[DFT-r2SCAN] near-interface O vacancy in a-Al2O3/β-Ga2O3(-201), interface 2, depth 2.6 Å into a-Al2O3, 3 aluminum neighbors (remark: one site in one model; one charge is only metastable; includes a wider rearrangement of the stack; not converged with the cell's size; a lower structure may be missing; the same calculation in HSE06 missed its lab check): (+2/+1) charge-state transition level above the valence-band edge of β-Ga2O3 = 3.29 eV